According to transition-state theory on ωB97M-V//r2SCAN+rVV10, the reaction Mo(NtBu)2(NMe2)* + H2 → MoH(NtBu)2* + HNMe2 on AlN(0001), with NH2 on three in four of the top Al atoms and NH3 on the rest, carrying the product of N-H* + Mo(NtBu)2(NMe2)2 → N-Mo(NtBu)2(NMe2)* + HNMe2 (10 Pa gas pressure, 1.00 nm² cell) (remark: not checked against measurements; the adsorbed and transition states count from slightly different forms of the surface; the polar slab has an unscreened field; the precursor's own reaction is doubtful; the reference surface relaxed to a lower form) has a log10(r_net / s⁻¹) per site at 150 °C, competing reactions neglected of -19.0, a log10(r_net / s⁻¹) per site at 250 °C, competing reactions neglected of -14.9, a log10(r_net / s⁻¹) per site at 350 °C, competing reactions neglected of -12.1 and a log10(r_net / s⁻¹) per site at 450 °C, competing reactions neglected of -10.0.